DFT results

| Crystal | Space group | Case | Theory | Result |
|---|---|---|---|---|
| Ni2SSe (11-20) | P-6m2 | 7.1 Å thick | PBE | workfunction 4.84 eV |
| SrO | - | (001) film, about 13 Å thick, with Cd for the outermost Sr | HSE03 | theoretical electronic band gap 1.43 eV |